PBEsol predicts that the planar-constrained layered hexagonal phase of GaN with 4.17% of the cations replaced by Zn and 4.17% of the anions by O (zero stress, one Ga₄₆Zn₂N₄₆O₂ special quasirandom structure (SQS)) (remark: not checked against measurements) has a lattice constant a of 3.310 Å and a lattice constant c of 4.725 Å.
RPBE on rescaled r2SCAN geometries predicts that a single N atom inserted into amorphous Ti₄₂Si₈N₅₀ (in one cell, at the highest saddle of the easiest endless path, with nearby atoms Ti 1.89, Ti 1.99, Si 2.21 Å away, without zero-point energy) (remark: not checked against measurements; exchange with the host's own atoms wasn't searched, and may be easier; for H in metallic glasses such barriers are mostly above the measured ones; a learned potential made the glass) has an activation energy of permeation (per atom, from N2 gas) of 1.71 eV.